Computed values

We ran HSE06@PBE on the (100) surface plane of Zn5Se3Te2 (Imm2) (6.2 Å thick) and found that its valence band maximum below the vacuum level is 6.1 eV.
We ran LDA on Ta2S5 (C2/m) and found that its mean density of states in a window of roughly ±0.4 eV centred on E_F is 0.287 states/eV per atom.
When a Sb atom occupying a Sn lattice site (Sb_Sn) in α-SnO (P4/nmm) (substitution level 1/16) is calculated with PET-OMat-S (machine-learned potential) (remark: doubtful: it includes the strain energy of another functional's geometry), the substitution energy E_sub is 1.0 eV.
We ran PBEsol on a neutral Co vacancy (site 1 of 2) in LiCo2 (P63/mmc) (36-atom cell) and found that its mean density of states in a window of roughly ±0.4 eV centred on E_F is 0.986 states/eV per atom, its spin polarisation of the electronic states near the Fermi level is -57.47 %, its net spin magnetic moment per cell is 34.34 μB and its largest local magnetic moment (spin contribution) is 1.764 μB.
When Y2TaNbO8 (P1) is calculated with PBEsol, the K_0 is 157 GPa.
Measurements on HfC (phase not stated) find a mean surface energy of 1.825 J/m² (1773 K, multiphase equilibrium). When the (001) surface plane of rock-salt HfC (6.9 Å thick) is calculated with vdW-DF2 (remark: doubtful: it includes the strain energy of another functional's geometry), the surface energy γ is 1.5 J/m2.
We ran r2SCAN on Ag2AlInW4O16 (P2) and found that its volume per atom is 12 Å³/atom.
We ran SevenNet-0 (machine-learned potential) on the (110) surface of L10 PtNi (P4/mmm) (5.7 Å film) and found that its surface energy γ is 2.2 J/m2.
We ran rVV10 on a two-dimensional structure of Hf2ZrS2Se4 (Cm) (number of layers: 1) and found that its hole eff. mass (directional harmonic avg.) is 0.207 m_0.
When a two-dimensional structure of Al5GaSe6 is calculated with PBE, the enthalpy of formation is -0.7 eV atom⁻¹.
We ran PBE on In substituting for Pt (site 3 of 3) in Pt3Se4Te2 (P3m1) (1 in 12) and found that its mean density of states in a window of roughly ±0.4 eV centred on E_F is 0.274 states/eV per atom.
When the (11-20) surface of PdNiBiSb (P3m1) (4.1 Å film) is calculated with PBE, the surface energy γ is 0.5 J/m2.
When NaLaAg2Zn2 (Cm) is calculated with PBEsol, the enthalpy of formation is -0.1 eV atom⁻¹.
When MgO (Fm-3m) is measured, the electron affinity is 0.85 eV. When the (110) surface plane of MgO (Fm-3m) (10.5 Å thick) is calculated with LDA, the electron affinity χ is 3.0 eV.
We ran revTPSS on the (11-20) surface plane of InAlCTe (R3m) (7.7 Å thick) (remark: doubtful: it includes the strain energy of another functional's geometry) and found that its surface energy γ is 0.7 J/m2.
When the (0001) surface of Mn3Ir (P63/mmc) (8.1 Å film) is calculated with PBE (remark: doubtful), the average nearest-neighbor distance is 2.376 Å, the film thickness (nucleus to nucleus) is 6.060 Å and the separation of the closest pair of atoms is 2.331 Å.
Experimentally, ZrN (Fm-3m) has a work function of 3.9 eV. We ran r2SCAN on the (001) surface plane of rock-salt ZrN (18.2 Å thick) and found that its electron work function is 2.1 eV.
We ran PBE on In3AlGa2P3As3 (Cm) and found that its calculated E_g is 0.3 eV.
When a (110)-oriented film of RuAl (~11 Å thick, outermost Al replaced by Ta) is calculated with WC (remark: doubtful), the mean density of states in a window of roughly ±0.2 eV centred on E_F is 0.695 states/eV per atom.
When a two-dimensional structure of chloromagnesite (MgCl2) (2-layer-thick film) is calculated with HSE06@PBE, the valence band maximum below the vacuum level is 9.2 eV.
We ran r2SCAN on a (11-20)-oriented film of Ta2C (~8 Å thick, outermost Ta replaced by Hf) and found that its electron work function is 3.2 eV.
We ran PBE+D3(BJ) on In3GaTeSe3 (Cm) and found that its CBM effective mass is 0.07 m_0.
When the neutral I vacancy (V_I) in Hg2AsI (R3m) (28 atoms/cell) is calculated with r2SCAN, the mean density of states in a window of roughly ±0.4 eV centred on E_F is 0.163 states/eV per atom.
We ran LDA on the (110) surface plane of SnSSe (Imma) (8.0 Å thick) and found that its valence band maximum below the vacuum level is 5.8 eV.
When a two-dimensional structure of MoSeTe (Pm) (number of layers: 1) is calculated with PBE+D3(BJ), the cleaving energy is 0.5 J/m2.
When the neutral As vacancy (V_As) (next to 3 Ga and 1 In) in In3Ga2PAs4 (Cm) (30 atoms/cell) is calculated with PBEsol, the mean outward displacement of first-shell atoms from the defect site is -0.179 Å and the greatest distance moved by any host atom is 0.675 Å.
When neutral antisite As on the In sublattice (As_In) in CuPt-type InGaAs2 (28 atoms/cell) is calculated with PBE+D3 (remark: doubtful), the net spin magnetic moment per cell is 0.241 μB and the largest local magnetic moment (spin contribution) is 0.112 μB.
When a sheet of SnZrF6 (P2/c) (1 layer) is calculated with PBE0@PBE, the valence band maximum below the vacuum level is 8.1 eV.
We ran PBEsol on the (111) surface plane of fcc Au (4.7 Å thick) and found that its mean density of states in a window of roughly ±0.2 eV centred on E_F is 0.312 states/eV per atom.
We ran RPBE on the (001) surface of Ag2CO3 (P21/m) (5.0 Å film) and found that its electron affinity χ is 4.0 eV.
We ran SevenNet-l3i5 (machine-learned potential) on a neutral O vacancy in Cu2O (Pn-3m) (24-atom cell, O-rich) and found that its ΔE_f is 2.1 eV.
We ran PBEsol+D3(BJ) on the (11-20) surface plane of Cs2HF (R-3m) (8.8 Å thick) and found that its electron affinity χ is 0.7 eV.